Q: What does r²SCAN+rVV10 give for a (130)-oriented GaZn2GeSiAs5 surface (C2221)?
A: The surface energy is 0.9 J/m².